formula  symmetry  case  method  remark  CQ(²⁵Mg) [MHz]  Voronoi atomic spin population ρ [electrons]
MgO  Fm-3m  Li on Mg's site next to Na on Mg's site, charge -1, spin 1/2, about Cs symmetry, nucleus: Mg with 6 O at 2.03 to 2.12 Å, 2.11 Å from the atom with the most spin  DD-PBE0 on HSE06 geometries  HSE06, which gave the structure, may spread the hole too far  -3.27  0.001